gaseous Ru(CO)2(PH3)⁺, doublet, cation of: dicarbonyl(phosphine)ruthenium by ωB97X-D3(BJ) → zero point energy (ZPE) 1.222 eV
gaseous Mo(O2CH)2⁻, sextet, rearranged, anion of: bis(formato)molybdenum by ωB97X-D3(BJ) (remark: a ground state's spin is unsure) → zero point energy (ZPE) 1.236 eV
gaseous HfCl2I⁺, singlet, cation of: dichloroiodohafnium by ωB97X-D3(BJ) → zero point energy (ZPE) 0.087 eV
gaseous GeFCl3⁻, doublet, anion of: trichlorofluorogermane by ωB97X-D3(BJ) → zero point energy (ZPE) 0.139 eV, min. harmonic vib. freq. 56 1/cm, maximum harmonic vibrational wavenumber 645 1/cm
gaseous RuCpMe(CO)⁻, doublet, anion of: carbonyl(cyclopentadienyl)(methyl)ruthenium by ωB97X-D3(BJ) → zero point energy (ZPE) 3.446 eV
gaseous SO3⁺, doublet, cation of: sulfur trioxide by ωB97X-D3(BJ) → zero point energy (ZPE) 0.293 eV
gaseous SiBr3I, name: tribromoiodosilane by ωB97X-D3(BJ) → zero point energy (ZPE) 0.141 eV, min. harmonic vib. freq. 79 1/cm, maximum harmonic vibrational wavenumber 512 1/cm
gaseous ScCl2(OiPr), name: dichloro(isopropoxo)scandium by ωB97X-D3(BJ) → zero point energy (ZPE) 2.752 eV
gaseous Al(OAc)2⁺, singlet, cation of: bis(acetato)aluminium by ωB97X-D3(BJ) → zero point energy (ZPE) 2.873 eV
gaseous c-C4F8⁺, doublet, cation of: octafluorocyclobutane by ωB97X-D3(BJ) → zero point energy (ZPE) 1.278 eV
gaseous InCl(OH2)⁻, doublet, in loosely held pieces, anion of: aquachloroindium by ωB97X-D3(BJ) → zero point energy (ZPE) 0.658 eV, min. harmonic vib. freq. 65 1/cm, maximum harmonic vibrational wavenumber 3765 1/cm
gaseous Ni(OH)⁺, triplet, cation of: hydroxonickel by ωB97X-D3(BJ) → zero point energy (ZPE) 0.319 eV
gaseous Ir(OAc)3, name: tris(acetato)iridium by ωB97X-D3(BJ) → zero point energy (ZPE) 4.300 eV
gaseous SiH(OMe)⁻, doublet, anion of: hydrido(methoxo)silicon by ωB97X-D3(BJ) → zero point energy (ZPE) 1.289 eV, min. harmonic vib. freq. 82 1/cm, maximum harmonic vibrational wavenumber 3018 1/cm
gaseous PF2, name: phosphorus difluoride by ωB97X-D3(BJ) → zero point energy (ZPE) 0.130 eV
gaseous SeH(NMe2), name: (dimethylamido)hydridoselenium by ωB97X-D3(BJ) → zero point energy (ZPE) 2.473 eV
gaseous WF4Cl2, name: dichlorotetrafluorotungsten by ωB97X-D3(BJ) → zero point energy (ZPE) 0.341 eV, min. harmonic vib. freq. 99 1/cm, maximum harmonic vibrational wavenumber 739 1/cm
gaseous AsMe2Ph, name: dimethyl(phenyl)arsine by ωB97X-D3(BJ) → zero point energy (ZPE) 4.532 eV
gaseous CoCp(CO)(NH3), name: ammine(carbonyl)(cyclopentadienyl)cobalt by ωB97X-D3(BJ) (remark: a ground state's spin is unsure) → zero point energy (ZPE) 3.510 eV
gaseous RuF2Cl⁺, quintet, cation of: chlorodifluororuthenium by ωB97X-D3(BJ) (remark: a ground state's spin is unsure) → zero point energy (ZPE) 0.156 eV
gaseous In(OAc)3, name: tris(acetato)indium by ωB97X-D3(BJ) → zero point energy (ZPE) 4.226 eV
gaseous TeH(OMe), name: hydrido(methoxo)tellurium by ωB97X-D3(BJ) → zero point energy (ZPE) 1.322 eV, min. harmonic vib. freq. 163 1/cm, maximum harmonic vibrational wavenumber 3128 1/cm
gaseous Ru(PhEt)(C4H6)⁺, doublet, cation of: (butadiene)(ethylbenzene)ruthenium by ωB97X-D3(BJ) → zero point energy (ZPE) 6.809 eV
gaseous SiCl(NH3)⁺, singlet, cation of: amminechlorosilicon by ωB97X-D3(BJ) → zero point energy (ZPE) 1.113 eV, min. harmonic vib. freq. 101 1/cm, maximum harmonic vibrational wavenumber 3530 1/cm
gaseous Zn(SiCl3)Cl⁺, doublet, cation of: chloro(trichlorosilyl)zinc by ωB97X-D3(BJ) → zero point energy (ZPE) 0.201 eV, min. harmonic vib. freq. 17 1/cm, maximum harmonic vibrational wavenumber 700 1/cm
gaseous HfF(NMe2)2⁻, singlet, anion of: bis(dimethylamido)fluorohafnium by ωB97X-D3(BJ) → zero point energy (ZPE) 4.436 eV
gaseous Rh(MeCp)(C2H4), name: (ethylene)(methylcyclopentadienyl)rhodium by ωB97X-D3(BJ) → zero point energy (ZPE) 4.528 eV
gaseous Rh(acac)2⁺, singlet, cation of: bis(acetylacetonato)rhodium by ωB97X-D3(BJ) (remark: a ground state's spin is unsure) → zero point energy (ZPE) 6.237 eV
gaseous SbO2F, name: fluorodioxoantimony by ωB97X-D3(BJ) → zero point energy (ZPE) 0.192 eV
gaseous SOCl2, name: thionyl chloride by ωB97X-D3(BJ) → zero point energy (ZPE) 0.199 eV
gaseous TiCl4(SMe2), name: tetrachloro(dimethyl sulfide)titanium by ωB97X-D3(BJ) → zero point energy (ZPE) 2.301 eV
gaseous MoCl4(NMe2), name: tetrachloro(dimethylamido)molybdenum by ωB97X-D3(BJ) → zero point energy (ZPE) 2.395 eV